Simulation summary

DFT-r2SCAN gives ZrAu2 [I4/mmm, No. 139] a density of states within about 0.2 eV of the Fermi energy of 0.549 states/eV per atom and an average v_F of 2.571 10⁵ m/s.
DFT-PBE predicts that HfPdSi2 [Pmma, No. 51] has a density of states within about 0.2 eV of the Fermi energy of 0.481 states/eV per atom.
DFT-r2SCAN predicts that LaCuAl3 [I4mm, No. 107] has a density of states within about 0.2 eV of the Fermi energy of 0.268 states/eV per atom.
PBE+SOC gives fcc Ir a density of states within about 0.2 eV of the Fermi energy of 0.905 states/eV per atom and an average v_F of 7.440 10⁵ m/s.
WC predicts that TaNb3C4 [P-6m2, No. 187] (remark: doubtful) has a density of states within about 0.2 eV of the Fermi energy of 0.436 states/eV per atom.
rSCAN predicts that Tb3Al [Pm-3m, No. 221] ([111] axis strained uniaxially by -2%) has a density of states within about 0.2 eV of the Fermi energy of 0.769 states/eV per atom, an average v_F of 2.227 10⁵ m/s, a spin polarization around the Fermi energy of 5.68 % and a largest local spin magnetic moment μ_spin of 6.093 μB.
DFT-r2SCAN predicts that Pb5GeSi2 [Cm, No. 8] has a density of states within about 0.2 eV of the Fermi energy of 0.163 states/eV per atom.
DFT-PBE predicts that WMoN2 [Pmm2, No. 25] (+2% biaxial strain parallel to (010)) has a density of states within about 0.2 eV of the Fermi energy of 0.560 states/eV per atom, an average v_F of 5.136 10⁵ m/s, a strain energy E_s of 15.65 meV atom⁻¹ and a half-trace of the in-plane stress tensor (compression negative) of 11.85 GPa.
LDA+U predicts that In2CrF4 [I4/mmm] has a density of states within about 0.2 eV of the Fermi energy of 0.258 states/eV per atom, a spin polarization around the Fermi energy of 28.88 % and a largest local spin magnetic moment μ_spin of 2.884 μB.
SCAN gives Ta3NiSi4 [Pm, No. 6] (-4.5% biaxial strain parallel to (001)) (remark: doubtful: the average over energy may be far from the value at the Fermi level itself, and can even change the other way) a density of states within about 0.2 eV of the Fermi energy of 0.344 states/eV per atom.
DFT-PBE gives Ni2In3 [P-3m1] (on the lattice of Pd2In3) a density of states within about 0.2 eV of the Fermi energy of 0.373 states/eV per atom.
DFT-r2SCAN gives ZrTi3NbN5 [I4mm, No. 107] a density of states within about 0.2 eV of the Fermi energy of 0.397 states/eV per atom.
DFT (LDA) gives LaIrSi3 [I4mm, No. 107] a density of states within about 0.2 eV of the Fermi energy of 0.325 states/eV per atom.
DFT-PBE predicts that hcp Fe (remark: doubtful) has a density of states within about 0.2 eV of the Fermi energy of 1.280 states/eV per atom and an average v_F of 3.591 10⁵ m/s.
SCAN gives AuCuSn2 [Pnnm, No. 58] a density of states within about 0.2 eV of the Fermi energy of 0.320 states/eV per atom.
DFT-PBEsol gives Fe3IrPtNi [P4mm, No. 99] (remark: not the ground state; doubtful) a density of states within about 0.2 eV of the Fermi energy of 1.203 states/eV per atom and a spin polarization around the Fermi energy of -46.32 %.
DFT-PBEsol predicts that TiMoRu2 [P4/mmm, No. 123] has a density of states within about 0.2 eV of the Fermi energy of 0.745 states/eV per atom, an average v_F of 4.398 10⁵ m/s, an isotropic shear modulus μ (Hill approximation) of 111.4 GPa, a modulus of elasticity (Hill average) of 293.5 GPa, an elastic stiffness c11 of 449.5 GPa and an elastic stiffness c12 of 148.2 GPa.
vdW-DF predicts that fcc Ag (7.5 GPa) has a density of states within about 0.2 eV of the Fermi energy of 0.264 states/eV per atom, an average v_F of 14.43 10⁵ m/s, a polarization-averaged intraband plasma energy of 9.209 eV and a (ρλ)_avg over directions of 8.615 10⁻¹⁶ Ω m². In experiments on Ag (Fm-3m) at ambient pressure, the plasma energy is 9.1 eV (Drude model parameter).
DFT-PBEsol predicts that WReO6 [P4/mmm, No. 123] (+0.75% biaxial strain parallel to (001)) has a density of states within about 0.2 eV of the Fermi energy of 0.170 states/eV per atom.
DFT (LDA) gives HfPtSe2Te2 [Pm, No. 6] (using the HfZrSe2Te2 cell parameters) a density of states within about 0.2 eV of the Fermi energy of 0.229 states/eV per atom.
revTPSS predicts that Mn5Co4Pt [P4/mmm, No. 123] has a density of states within about 0.2 eV of the Fermi energy of 0.663 states/eV per atom, a spin polarization around the Fermi energy of 82.89 % and a largest local spin magnetic moment μ_spin of 3.339 μB.
DFT-PBE predicts that Cs2TaBiS6 [Fm-3m, No. 225] has a density of states within about 0.2 eV of the Fermi energy of 0.795 states/eV per atom.
DFT-PBE predicts that CoFe2 [Fmmm] has a density of states within about 0.2 eV of the Fermi energy of 0.609 states/eV per atom, an average v_F of 4.133 10⁵ m/s, a spin polarization around the Fermi energy of -43.57 % and a largest local spin magnetic moment μ_spin of 2.590 μB.
DFT-r2SCAN predicts that MoSi2-type AlAu2 has a density of states within about 0.2 eV of the Fermi energy of 0.221 states/eV per atom and an average v_F of 12.34 10⁵ m/s.
DFT-PBE gives Co3PtSi4 [R3, No. 146] (+1.2% [0001]/[1-100] shear strain) a density of states within about 0.2 eV of the Fermi energy of 0.451 states/eV per atom, a strain energy E_s of 0.389 meV atom⁻¹ and a shear stress component of 0.874 GPa.
DFT (LDA) predicts that Sr2TiNbO6 [P4/mmm, No. 123] (-2.4% biaxial strain parallel to (110)) has a density of states within about 0.2 eV of the Fermi energy of 0.183 states/eV per atom.
DFT-PBEsol gives RhPd [R-3m] (+0.75% biaxial strain in the (0001) plane) a density of states within about 0.2 eV of the Fermi energy of 1.706 states/eV per atom, an average v_F of 3.312 10⁵ m/s, a strain energy E_s of 2.053 meV atom⁻¹ and a half-trace of the in-plane stress tensor (compression negative) of 3.366 GPa.
DFT-r2SCAN predicts that Co2SiGe [P4/mmm] (+2% uniaxial strain along [110]) has a density of states within about 0.2 eV of the Fermi energy of 0.239 states/eV per atom, an average v_F of 6.247 10⁵ m/s, a spin polarization around the Fermi energy of 5.40 % and a largest local spin magnetic moment μ_spin of 0.973 μB.
DFT-PBE gives fcc La [Fm-3m, No. 225] a density of states within about 0.2 eV of the Fermi energy of 1.788 states/eV per atom, an average v_F of 4.131 10⁵ m/s, an isotropic shear modulus μ (Hill approximation) of 13.27 GPa, a modulus of elasticity (Hill average) of 34.19 GPa, an elastic stiffness c11 of 37.35 GPa and an elastic stiffness c12 of 21.64 GPa. Measurements on it find a C11 of 34.5 GPa (fcc, single crystal, 298 K, metastable fcc phase) and a C12 of 20.4 GPa (fcc, single crystal, 298 K, metastable fcc phase). Measurements on La (α, P63/mmc) find a shear modulus of 14.3 GPa (298 K). Measurements on La (α, dhcp, P63/mmc) find a Young's modulus of 36.6 GPa.
SCAN gives SrMnPbBi [I4/mmm, No. 139] (remark: not the ground state) a density of states within about 0.2 eV of the Fermi energy of 0.683 states/eV per atom, a spin polarization around the Fermi energy of -29.55 % and a largest local spin magnetic moment μ_spin of 4.097 μB.
rSCAN gives Ru2NF2Cl [Pmmm] a density of states within about 0.2 eV of the Fermi energy of 0.331 states/eV per atom.
DFT-PBE gives AuInSn2 [P4mm, No. 99] (+1.5% biaxial strain parallel to (001)) (remark: doubtful: the k-mesh, or the interpolation on it, may be too coarse) a density of states within about 0.2 eV of the Fermi energy of 0.426 states/eV per atom and an average v_F of 8.366 10⁵ m/s.